{"formula": "Ti6InSb2", "sg": "No. 189", "xc": "r2SCAN+SOC", "density of states within about 0.2 eV of the Fermi level [states/eV per atom]": 0.530}
{"formula": "HfSnO4", "sg": "No. 119", "xc": "r2SCAN", "lattice constant a [Å]": 3.962, "lattice constant c [Å]": 10.62, "density [g/cm³]": 7.199, "mean distance to the nearest neighbour [Å]": 2.051}
{"formula": "Au2GaSb", "sg": "No. 160", "xc": "rev-vdW-DF2", "energy of formation [eV/atom]": -0.09}
{"formula": "TiWN", "sg": "No. 157", "xc": "r2SCAN", "density of states within about 0.2 eV of the Fermi level [states/eV per atom]": 0.383}
{"formula": "Co2Pt8ZnCd", "sg": "No. 139", "case": "at 10 GPa", "xc": "PBEsol", "lowest optical phonon at the zone centre (negative if imaginary) [cm⁻¹]": 63.86}
{"formula": "Cs3KAu2AsP", "sg": "No. 6", "xc": "r2SCAN", "volume [Å³/atom]": 34.6}
{"formula": "CaYPt2", "sg": "No. 123", "case": "uniaxial [001] strain of -1.5%", "xc": "LDA", "remark": "without LO-TO splitting", "top optical phonon [cm-1]": 258}
{"formula": "SnPS3", "sg": "No. 148", "xc": "CAM-B3LYP", "computed band gap [eV]": 4.71}
{"formula": "LuHfTaO6", "sg": "No. 102", "xc": "r2SCAN", "density [g/cm³]": 9.182, "mean distance to the nearest neighbour [Å]": 2.025, "lattice constant a [Å]": 4.858, "lattice constant c [Å]": 9.659, "mean distance from the Lu site to its 6 nearest neighbours [Å]": 2.207}
{"formula": "Ba2SrW2O9", "sg": "No. 166", "case": "under +2.25% shear between [1-100] and [0001]", "xc": "PBEsol", "computed smallest direct gap [eV]": 2.739}
{"formula": "cotunnite (PbCl2)", "sg": "No. 62", "xc": "PBEsol", "shear modulus (Hill average) [GPa]": 10.47, "Young's modulus (Hill average) [GPa]": 28.03, "Poisson's ratio (Hill average)": 0.338, "longitudinal speed of sound in a polycrystal [km/s]": 2.665, "transverse speed of sound in a polycrystal [km/s]": 1.319, "expt.": "shear modulus = 10.24 GPa (orthorhombic, single crystal, 298 K, isotropic Hill average from single-crystal elastic constants, Brillouin scattering), Poisson's ratio = 0.342 (orthorhombic, single crystal, 298 K, isotropic Hill average from single-crystal elastic constants, Brillouin scattering), longitudinal speed of sound = 2.698 km/s (orthorhombic, 298 K, isotropic Hill average from single-crystal constants, Brillouin scattering elastic constants), transverse speed of sound = 1.323 km/s (orthorhombic, 298 K, isotropic Hill average from single-crystal constants, Brillouin scattering elastic constants)"}
{"formula": "LuWF6", "sg": "No. 225", "xc": "r2SCAN", "density of states within about 0.2 eV of the Fermi level [states/eV per atom]": 1.729}
{"formula": "Y3AlIn2O9", "sg": "No. 9", "xc": "HSE06", "computed band gap [eV]": 4.09}
{"formula": "PtSe2", "sg": "No. 227", "case": "fixed PtS2 cell", "xc": "mBJ", "computed band gap [eV]": 0.70, "expt.": "PtSe2 (1T, P-3m1): band gap = 0.62 eV (film, bilayer, scanning tunneling spectroscopy)"}
{"formula": "MoAl2", "sg": "P4/mmm", "xc": "RPA@r2SCAN", "energy of formation [eV/atom]": -0.09}
{"formula": "InScO3", "sg": "No. 74", "xc": "optB88-vdW", "mean electron mass [m_e]": 0.34}
{"formula": "Ir2CdGa", "sg": "No. 123", "xc": "HSE06", "computed band gap [eV]": 0.00}
{"formula": "Ti4SiN3", "sg": "R-3m", "xc": "PBEsol", "remark": "without LO-TO splitting", "top optical phonon [cm-1]": 609}
{"formula": "Nb3Ru", "sg": "No. 71", "xc": "HSE06", "energy of formation [eV/atom]": -0.30}
{"formula": "Al5BN6", "sg": "No. 157", "case": "uniaxial [0001] strain of +3%, laterally clamped", "xc": "DD-RSH-CAM", "computed band gap [eV]": 6.48}
{"formula": "La2NiCuC", "sg": "No. 123", "xc": "HSE06", "elastic constant C44 [GPa]": 24.27, "Poisson's ratio (Hill average)": 0.317, "longitudinal speed of sound in a polycrystal [km/s]": 4.487, "transverse speed of sound in a polycrystal [km/s]": 2.321, "elastic Debye temperature [K]": 282.1}
{"formula": "K2LiGaF6", "sg": "No. 225", "xc": "optPBE-vdW", "computed smallest direct gap [eV]": 6.228}
{"formula": "Ba3Sr3S2Se4", "sg": "No. 5", "xc": "PBEsol", "mean electronic relative permittivity": 5.311, "long-wavelength refractive index (mean over directions)": 2.304}
{"formula": "TaRhCoZn", "sg": "No. 119", "case": "at 20 GPa", "xc": "r2SCAN", "remark": "without LO-TO splitting", "top optical phonon [cm-1]": 266}
{"formula": "SnSi7C2Ge6", "sg": "No. 44", "xc": "HSE06", "density of states within about 0.4 eV of the Fermi level [states/eV per atom]": 0.109}
{"formula": "Ag3In", "sg": "No. 187", "case": "fixed Ag3Al cell", "xc": "N12-SX", "computed band gap [eV]": 0.00}
{"formula": "Co3Si", "sg": "No. 194", "case": "uniaxial [0001] strain of -1.2%", "xc": "MS-B86bl", "volume [Å³/atom]": 10.1}
{"formula": "MgTi2Ta", "sg": "Cmmm", "case": "on the lattice of MgSc2Ta", "xc": "BEEF-vdW", "computed band gap [eV]": 0.00}
{"formula": "Cu2MgIn2Se5", "sg": "Cm", "xc": "MACE-MPA-0+D3(BJ) (machine-learned potential)", "volume [Å³/atom]": 24.7}
{"formula": "YAgHfS4", "sg": "No. 74", "xc": "r2SCAN", "energy of formation [eV/atom]": -1.71}
{"formula": "Si6GeC5", "sg": "P31m", "case": "+4.5% shear strain between [1-100] and [0001]", "xc": "MACE-MPA-0 (machine-learned potential)", "energy relative to the unstrained cell [meV/atom]": 6.126, "shear stress [GPa]": 3.570}
{"formula": "Y2Sb", "sg": "P4/nmm", "xc": "r2SCAN", "resistivity times mean free path, ρλ (along c) [10⁻¹⁶ Ω m²]": 103.4}